First-principles data

## Sr2AgGe3 (Fmmm)
r2SCAN results
main component V_zz of the EFG tensor at Ag: 11.8 ×10²¹ V/m²
EFG asymmetry (Ag): 0.04

## CdH2SeBr2 (Cmc21, #36)
r²SCAN+rVV10 results
main component V_zz of the EFG tensor at Se: -30.6 ×10²¹ V/m²
EFG asymmetry (Se): 0.77
main component V_zz of the EFG tensor at Br: -18.1 ×10²¹ V/m²
EFG asymmetry (Br): 0.22
magnitude of C_Q(Br): 135 MHz
highest NQR transition frequency for Br: 68.2 MHz

## CaMg2Pd9 (P4/mmm, #123)
r2SCAN results
main component V_zz of the EFG tensor at Ca: -0.10 ×10²¹ V/m²
EFG asymmetry (Ca): 0.00
magnitude of C_Q(Ca): 0.103 MHz
highest NQR transition frequency for Ca: 0.022 MHz
main component V_zz of the EFG tensor at Mg: -0.07 ×10²¹ V/m²
EFG asymmetry (Mg): 0.00

## ScCoIr (Imma, #74)
r2SCAN results
main component V_zz of the EFG tensor at Sc: -0.90 ×10²¹ V/m²
EFG asymmetry (Sc): 0.81
magnitude of C_Q(Sc): 4.81 MHz
highest NQR transition frequency for Sc: 0.958 MHz
main component V_zz of the EFG tensor at Co: -4.43 ×10²¹ V/m²
EFG asymmetry (Co): 0.73

## ZnCr2O7 (P21)
r2SCAN results
main component V_zz of the EFG tensor at Zn: -4.65 ×10²¹ V/m²
EFG asymmetry (Zn): 0.32
magnitude of C_Q(Zn): 13.7 MHz
highest NQR transition frequency for Zn: 4.03 MHz

## TlHSO4 (P21/m)
r2SCAN results
main component V_zz of the EFG tensor at S: -3.88 ×10²¹ V/m²
EFG asymmetry (S): 0.79
magnitude of C_Q(S): 6.51 MHz
highest NQR transition frequency for S: 3.58 MHz

## Sr2Pd3AgSb4 (P-4m2)
r2SCAN results
main component V_zz of the EFG tensor at Sr: 1.56 ×10²¹ V/m²
EFG asymmetry (Sr): 0.51
magnitude of C_Q(Sr): 11.5 MHz
highest NQR transition frequency for Sr: 1.88 MHz
main component V_zz of the EFG tensor at Ag: -0.61 ×10²¹ V/m²
EFG asymmetry (Ag): 0.00

## KTa3O6(TeO3)2 (Pbcm)
r2SCAN results
main component V_zz of the EFG tensor at K: 0.98 ×10²¹ V/m²
EFG asymmetry (K): 0.99
magnitude of C_Q(K): 1.43 MHz
highest NQR transition frequency for K: 0.822 MHz
main component V_zz of the EFG tensor at Te: -45.6 ×10²¹ V/m²
EFG asymmetry (Te): 0.10

## InCrZrS3 (Cmcm, #63)
r2SCAN results
main component V_zz of the EFG tensor at In: 8.70 ×10²¹ V/m²
EFG asymmetry (In): 0.53
magnitude of C_Q(In): 162 MHz
highest NQR transition frequency for In: 26.4 MHz
main component V_zz of the EFG tensor at Cr: -1.81 ×10²¹ V/m²
EFG asymmetry (Cr): 0.41

## SrEuO(BO3) (Pnma, #62)
r2SCAN results
main component V_zz of the EFG tensor at Sr: -9.15 ×10²¹ V/m²
EFG asymmetry (Sr): 0.08
magnitude of C_Q(Sr): 67.4 MHz
highest NQR transition frequency for Sr: 11.2 MHz
main component V_zz of the EFG tensor at B: 2.68 ×10²¹ V/m²
EFG asymmetry (B): 0.01

## Sc4CoAu3 (P4/mmm, #123)
r2SCAN results
main component V_zz of the EFG tensor at Co: 1.43 ×10²¹ V/m²
EFG asymmetry (Co): 0.00
magnitude of C_Q(Co): 14.5 MHz
highest NQR transition frequency for Co: 3.11 MHz

## RbScP2S6 (Fdd2, #43)
r²SCAN+rVV10 results
main component V_zz of the EFG tensor at Rb: -2.76 ×10²¹ V/m²
EFG asymmetry (Rb): 0.39
magnitude of C_Q(Rb): 8.92 MHz
highest NQR transition frequency for Rb: 4.57 MHz
main component V_zz of the EFG tensor at Sc: -1.34 ×10²¹ V/m²
EFG asymmetry (Sc): 0.61